With PET-OMAD-S (machine-learned potential), we obtain for the KCu3S2 (100) surface in C2/m, monoclinic (19.8 Å film) a surface energy per unit area of 0.46 J m⁻². With r2SCAN meta-GGA, we obtain for PdNiZn2 in Pmmm, orthorhombic a near-Fermi-level density of states (DOS, window half-width ≈ 0.4 eV) of 0.304 states/eV per atom. With DFT (PBEsol), we obtain for the (110) surface of Li2GaPTe in P4/mmm (7.7 Å film) a WF of 4.56 eV. Calculations on Pd3Zn in P6_3/mmc, hexagonal with PET-OMAD-S (machine-learned potential) yield a V/N of 14.2 Å³/atom. With DFT (PBE), we obtain for RuNiGeSi in P21 a bulk modulus B0 of 177 GPa. With PBE+D3(BJ), we obtain for TiSTe in P3m1 a unit-cell parameter a of 3.510 Å, a c-axis length of 6.079 Å, a mass density of 5.313 g/cm3, a mean nearest-neighbour (NN) spacing of 2.521 Å and a mean interlayer spacing ⟨d⟩ of 6.079 Å. With rSCAN, we obtain for the (111) surface of Si (elemental silicon) (6.3 Å film, hydrogen-capped) a calculated Eg of 1.64 eV. Experiment gives bulk Si (diamond structure, Fd-3m) a band gap of 1.12 eV. With DFT (PBE), we obtain for the antifluorite dipotassium selenide (111) surface in Fm-3m, cubic (12.9 Å film) an E_vac − E_VBM of 3.36 eV.